First-principles data

Q: What does r2SCAN meta-GGA give for Zr2TiO6 (P-1)?
A: The atomic volume is 11 Å³/atom.

Q: What does HSE06 hybrid DFT give for monoclinic titania (P21/c)?
A: The calculated smallest direct gap is 3.92 eV.
In experiments on TiO2 (anatase, I41/amd), the smallest direct gap is 3.5 eV.